Simulation summary

Compound & Space group & Case & Functional & Remark & Result \\
\hline
Ba2Zn5O7 & Cmc21 & - & DFT-r2SCAN & - & largest coupling of a longitudinal thickness vibration 0.4 %; largest longitudinal piezoelectric strain coefficient 2.8 pC/N; largest longitudinal piezoelectric stress coefficient 0.27 C/m²; largest transverse coefficient e31,f of a clamped film 0.45 C/m²; largest longitudinal piezoelectric voltage coefficient 25.7 mV m/N; largest harvesting figure e31,f²/ε 1.4 GPa \\
Mg$_{2}$NbB$_{6}$ & #191 & spin-orbit: if heavy & linear response in r²SCAN & - & electron-phonon coupling λ 0.40 \\
CaTiB2O6 & R-3 & temperature: 300 & Boltzmann equation in PET-MAD, on a structure that the potential relaxed and DFT didn't & - & share of the lattice thermal conductivity that is tunnelling between modes at 300 K by the Boltzmann equation in a learned potential 4.72 %; share of the heat-carrying phonons' scattering that is by four-phonon collisions at 300 K by the Boltzmann equation in a learned potential 5.1 %; free path beyond which half of the heat is carried at 300 K by the Boltzmann equation in a learned potential 19.0 nm; lattice thermal conductivity along a at 300 K by the Boltzmann equation in a learned potential 9.71 W/(m K); lattice thermal conductivity along b at 300 K by the Boltzmann equation in a learned potential 9.71 W/(m K); lattice thermal conductivity along c at 300 K by the Boltzmann equation in a learned potential 6.36 W/(m K) \\
CdZnO$_{2}$ & #122 & - & DFT-HSE06 & - & formation energy -1.26 eV/atom \\
MgHg$_{3}$As$_{16}$ & #2 & - & DFT-r2SCAN & - & net magnetic moment 0.00 μB/atom \\
BaPt$_{3}$Zn$_{2}$ & #65 & - & optB86b-vdW & - & formation energy -0.61 eV/atom \\
Ba6NiIn2 & P-62m & - & DFT-PBEsol & - & volume 39.0 Å³/atom \\
Co$_{4}$Cr$_{2}$O$_{9}$ & #150 & - & DFT-r2SCAN & - & shear modulus 149 GPa; Young's modulus 375 GPa \\
Hg$_{3}$CdO$_{4}$ (105) & #121 & - & DFT-r2SCAN & - & surface energy 0.39 J/m2 \\
CdZnInOF₅ & Cmmm, #65 & - & r²SCAN+rVV10 & - & density 5.62 g/cm³; energy above competing phases 67 meV/atom; cohesive energy 3.87 eV/atom \\
AgIn$_{5}$S$_{8}$ & #216 & - & HSE06 with spin-orbit coupling where it matters, at 300 K & - & density-of-states mass of the electrons in HSE06 0.14 mₑ \\
Na$_{2}$CuAsS$_{4}$ & #5 & - & DFT-r2SCAN & - & formation energy -0.69 eV/atom \\
V$_{3}$P$_{2}$S & #194 & - & DFT-r2SCAN & - & volume 14.2 Å³/atom \\
Ag$_{2}$MgGeTe$_{4}$ & #166 & - & r²SCAN+rVV10 & - & bulk modulus 61 GPa \\
CdTi$_{2}$O$_{5}$ (001) & #63 & - & DFT-r2SCAN & - & ionization energy 6.69 eV \\
Cs$_{4}$Sc$_{2}$S$_{5}$ & #2 & temperature: 300 & Boltzmann equation in the hybrid HSE06 & relaxed again to an a axis 8% longer than its try's & mean width of the phonons, as a share of their frequency, in HSE06 at 300 K 10.3 % \\
Sc$_{3}$HfN$_{4}$ & #221 & - & DFT-r2SCAN & - & net magnetic moment 0.00 μB/atom \\
Lu$_{3}$SbTe$_{2}$ & #164 & - & r²SCAN, from the Fermi surface & - & mean plasma frequency in r2SCAN 3.29 eV \\
Zr$_{3}$NbNi$_{2}$N & #227 & - & DFT-r2SCAN & - & formation energy -0.82 eV/atom \\
Ga$_{2}$SbSe$_{2}$ & #166 & - & r²SCAN+rVV10 & - & formation energy -0.50 eV/atom \\
Ru$_{2}$Ir$_{3}$ & #166 & - & time-dependent r²SCAN & - & main peak of electron energy loss by TDDFT 33.3 eV \\
Sr$_{3}$YO$_{4}$ & #139 & - & DFT-r2SCAN & - & density 5.36 g/cm³; energy above competing phases 133 meV/atom; cohesive energy 5.55 eV/atom; states at Fermi level 0.20 per eV per atom \\
BaMg2Bi2 & P-3m1 & temperature: 300, mass of: Ba, mass: 40.1 & Boltzmann equation in r²SCAN+rVV10, with Ba's mass set to 40.1 & - & mean lattice thermal conductivity at 300 K by the Boltzmann equation in r2SCAN, with one element's mass changed 5.60 W/(m K); lattice thermal conductivity in its best direction at 300 K by the Boltzmann equation in r2SCAN, with one element's mass changed 5.90 W/(m K); lattice thermal conductivity in its worst direction at 300 K by the Boltzmann equation in r2SCAN, with one element's mass changed 5.00 W/(m K); ratio of the best direction's lattice thermal conductivity to the worst's at 300 K by the Boltzmann equation in r2SCAN, with one element's mass changed 1.18; mean lattice thermal conductivity with one isotope of each element at 300 K by the Boltzmann equation in r2SCAN, with one element's mass changed 5.63 W/(m K); mean width of the phonons, as a share of their frequency, at 300 K by the Boltzmann equation in r2SCAN, with one element's mass changed 1.10 % \\
Rb3LiF4 & R-3c & - & DFT-r2SCAN & - & net magnetic moment 0.00 μB/atom \\
Cs$_{2}$Cd$_{5}$SnSe$_{8}$ & #15 & - & DFT-r2SCAN & - & formation energy -0.90 eV/atom \\
half-Heusler TiNiSi (331) & - & NSP calculation & DFT-r2SCAN & may be polar & surface energy 2.59 J/m2 \\
Rb$_{2}$Er(SeO$_{3}$)F$_{3}$ & #160 & gap: G0W0 & the Bethe-Salpeter equation (on r²SCAN's bands) & - & binding energy of the lowest singlet exciton by the Bethe-Salpeter equation 1.712 eV; height of the first bright exciton above the lowest singlet 0.000 meV; separation of the lowest singlet from the first that isn't dark 0.000 meV; total oscillator strength of the first bright exciton 1.74 per nm³; best-polarised oscillator strength of the first bright exciton 2.6 per nm³; height of the lowest singlet exciton above the lowest triplet 1136.9 meV \\
AuAlGeTe$_{4}$ & #82 & - & r²SCAN with spin-orbit coupling & - & share of Rashba's pattern in the conduction edge's spins in r2SCAN 0.00 %; share of the conduction edge's spins on one axis in r2SCAN 50 %; overall share of the conduction edge's spins on one axis in r2SCAN 50 %; valley splitting of the valence edge in r2SCAN 0.000 meV \\
TiTaC$_{2}$ & #166 & - & DFT-r2SCAN & - & formation energy -0.90 eV/atom \\
ScHfTiB$_{6}$ & #187 & - & r²SCAN+rVV10 & - & bulk modulus 238 GPa \\
Zn$_{2}$P$_{2}$Se$_{6}$ & #148 & - & r²SCAN+rVV10 & - & formation energy -0.38 eV/atom \\
PbPtS & #198 & - & DFT-r2SCAN & - & formation energy -0.46 eV/atom \\